compound & space group & system & method & remark & result \\
\hline
Cu(NO3)2 (copper dinitrate) & R-3 & (10-10) facet & r2SCAN+U+rVV10 & may be polar & surface energy γ 0.37 J m-2 \\
Rh3Nb4O14 & P4_2/mnm & neutral oxygen vacancy defect (Vac_O) & r2SCAN meta-GGA & - & net moment change per monovacancy (ΔM_vac) 0.00 Bohr magnetons \\
YScCu4 & F-43m & helium interstitial (He_i) & r2SCAN meta-GGA & - & change in total magnetization of the cell upon insertion of one He atom 0.00 Bohr magnetons \\
Ga4Al2SbAs5 & P3m1 & - & r2SCAN+rVV10 & - & cell volume per atom 23.5 Å³ per atom \\
B2S3 & P-6c2 & (0001) surface & r2SCAN+rVV10 & - & surface energy γ 0.13 J m-2 \\
HfO2 (hafnium(IV) oxide) & Pbca & - & HSE06 hybrid DFT & with a line 89% as strong at 294 cm⁻¹ & wavenumber of the most intense infrared band (HSE06) 357 cm⁻¹ \\
CsLiCuBi & P-3m1 & - & r2SCAN+rVV10 & - & crystallographic density Dx 5.18 g cm⁻³; E_hull (compound itself excluded from the hull) 171 meV/atom; E_coh per atom 2.54 eV/atom; DOS at EF 0.22 per eV per atom \\
PrMnNi4 & F-43m & - & r2SCAN meta-GGA & - & B0 133 GPa \\